{"compound": "α-cristobalite SiO2(101) surface with 4.9 single silanol groups per nm²", "system": "band of the bend of OH bonded to Si (the lower in wavenumber of 2 such; one mode per cell) at the reacting site before the step O-H* + Hf(OMe)4 → O-Hf(OMe)3* + MeOH, 1.6 nm² surface cell", "method": "GGA-PBEsol", "remark": "not checked against measurements", "per-cell infrared absorption intensity for light polarized normal to the surface [km/mol]": 150}
{"compound": "Si(100)-(2×1) surface made up of H–Si–Si–NH2 dimers with all NH2 groups on one side of the row", "system": "band of the Mo-Cl stretch of Cl bonded to Mo (mixed with the wag of NH2 bonded to Si; 2 modes per cell) at the reacting site after the step N-H* + MoO2Cl2 → N-MoO2Cl* + HCl, 1.2 nm² surface cell", "method": "rev-vdW-DF2", "remark": "not checked against measurements; the product may have lower forms", "per-cell infrared absorption intensity for light polarized normal to the surface [km/mol]": 28}